{"formula": "TiF₄/CoSi₂(111) adsorption system, bare substrate with Si-Co-Si trilayer termination", "case": "not dissociated, surface concentration 0.91E14 cm-2", "xc": "rev-vdW-DF2", "shortest Ti_ads–Co_surf bond distance [Å]": 2.46}